First-principles data

HfZrO4 (space group Pc), +0.8% biaxial strain in the (001) plane / HSE06@PBE / theoretical band gap: 5.8 eV
monoclinic NbSiCSn (space group Cm, no. 8), at a pressure of 0.5 GPa / DFT-PBEsol / density: 6.547 g/cm³ / mean distance to the nearest neighbour: 2.160 Å / mean distance from the Nb site to its first shell of neighbours: 2.839 Å
tetragonal Cu2TlTe2 (space group I4/mmm, no. 139), +1% (001) biaxial strain / DFT-PBE / volume: 26 Å³ per atom
monoclinic ZrSiC2 (space group Cm, no. 8) / DFT (LDA) (remark: doubtful) / electron effective mass: 1.75 electron masses
rhombohedral NiAg (space group R-3m, no. 166) / EAM (force field) / lowest optical phonon at the zone centre (negative if imaginary): 94.16 cm⁻¹
zinc-blende HgSe (space group F-43m), +0.75% biaxial strain in the (001) plane / DFT-PBEsol / energy relative to the unstrained cell: 0.312 meV/atom / mean in-plane stress, positive in tension: 0.255 GPa
trigonal CdMg5Se6 (space group P3m1, no. 156) / DFT-PBEsol / formation energy: -1.1 eV per atom
rhombohedral CdPbP2 (space group R3m, no. 160) / AM05 (remark: doubtful: it includes the strain energy of another functional's geometry) / formation energy: 0.2 eV per atom
diamond cubic Si (space group Fd-3m, no. 227) / DFT (LDA) / Poisson's ratio (Hill average): 0.231 / Vickers hardness (empirical estimate): 9.500 GPa / longitudinal speed of sound in a polycrystal: 8.742 km/s / transverse speed of sound in a polycrystal: 5.172 km/s / elastic Debye temperature: 630.2 K; vs observed: Poisson's ratio 0.28 (cubic), Knoop hardness 1150 kgf/mm² (diamond, 300 K), longitudinal speed of sound 8.43 km/s (approximate), transverse speed of sound 5.32 km/s (298 K, quasi-isotropic), Debye temperature 630 K (approximate, rounded value)
orthorhombic Fe2PtNi (space group Pmmm, no. 47) / SevenNet-l3i5 (machine-learned potential) (remark: doubtful: it relaxed to a cell whose proportions differ from the given one's by over 8%; without LO-TO splitting) / highest zone-center phonon: 281 cm⁻¹
monoclinic Na2H2BiI (space group Pm, no. 6) / PBE+D3 / theoretical smallest direct gap: 1.030 eV
monoclinic In4S5Se (space group C2, no. 5), ε_[100] = +1%, uniaxial / DFT (LDA) / lattice constant a: 11.52 Å / lattice constant b: 6.526 Å / lattice constant c: 7.050 Å / density: 5.273 g/cm³ / mean distance to the nearest neighbour: 2.543 Å / shortest distance from In to its first shell of neighbours: 2.525 Å
In4S3Se3 (space group R32) / DFT-PBE (remark: without LO-TO splitting) / highest zone-center phonon: 268 cm⁻¹
CaF2-type PtGa2 / DFT-PBE / formation energy: -0.6 eV per atom
Co2NiAg (space group I4/mmm) / PET-OMat-S (machine-learned potential) / elastic constant C44: 75.60 GPa / Poisson's ratio (Hill average): 0.355
MoTe2, nanosheet / PET-OMAD-S (machine-learned potential) / mean in-plane Young's modulus of the sheet: 88.79 N/m
rhombohedral MnFeBr6 (space group R3, no. 146), +1.2% (0001) biaxial strain / rev-vdW-DF2 / magnetic moment: 0.1 μB per atom
orthorhombic FeAs2S4 (space group Pnma, no. 62), at a pressure of 3 GPa / DFT-PBEsol (remark: doubtful) / hole mass (harmonic mean over directions): 1.976 m_e
monoclinic InAlGa2Se6 (space group Cm, no. 8) / DFT (LDA) / hole mass (harmonic mean over directions): 0.800 m_e
hexagonal InN, -0.75% (11-20) biaxial strain / PW91 / energy relative to the unstrained cell: 1.198 meV/atom / mean in-plane stress, positive in tension: -1.544 GPa
tetragonal Na2CaOF2 (space group P4/mmm, no. 123), +1% [001] uniaxial strain, lateral dimensions fixed / HSE06@PBE / theoretical band gap: 3.8 eV
orthorhombic ZnSiN2 (space group Pna21, no. 33), -1% (010) biaxial strain / DFT-PBE / theoretical smallest direct gap: 3.562 eV
rhombohedral V2Mo11Co13 (space group R-3m, no. 166) / DFT-PBE / magnetic moment: 0.1 μB per atom
tetragonal NiCoPd (space group I4mm, no. 107) / DFT-PBE / density of states within about 0.2 eV of the Fermi level: 1.143 states/eV per atom / mean Fermi velocity: 2.925 10⁵ m/s / spin polarisation near the Fermi level: -69.73 % / largest spin moment on one atom: 1.877 μB
rhombohedral YAlN2 (space group R-3m, no. 166) / DFT-PBEsol / density: 5.295 g/cm³ / mean distance to the nearest neighbour: 2.201 Å / lattice constant a: 3.195 Å / lattice constant c: 15.32 Å / mean distance from the Y site to its 6 nearest neighbours: 2.340 Å
orthorhombic Pt3Zn3Sn2 (space group Pmm2, no. 25) / PET-OMat-S (machine-learned potential) / shear modulus (Hill average): 20.41 GPa / Young's modulus (Hill average): 56.97 GPa
orthorhombic Hf3ZrO8 (space group Amm2, no. 38), ε_[001] = +1%, uniaxial / DFT-PBEsol / volume: 11 Å³ per atom
rhombohedral Mg2Ge2N3Cl3 (space group R3, no. 146) / mBJ / theoretical band gap: 3.0 eV
tetragonal LaNbO4 (space group P-4m2, no. 115) / mBJ / hole mass (harmonic mean over directions): 6.589 m_e
tetragonal CoFe3 (space group P4/mmm, no. 123), +1.5% (001) biaxial strain / DFT-PBEsol / lattice constant a: 2.838 Å / lattice constant c: 5.533 Å / density: 8.437 g/cm³ / mean distance to the nearest neighbour: 2.436 Å / shortest distance from Co to its first shell of neighbours: 2.434 Å / longest distance from Co to its first shell of neighbours: 2.434 Å
tetragonal ZnGa2SiO6 (space group I4/m, no. 87) / DFT (LDA) / volume: 10 Å³ per atom
monoclinic TiIr2PtSi4 (space group Pm, no. 6), ε_[010] = -2%, uniaxial / DFT-PBEsol / density of states within about 0.2 eV of the Fermi level: 0.482 states/eV per atom / energy relative to the unstrained cell: 1.511 meV/atom / uniaxial stress, positive in tension: -1.621 GPa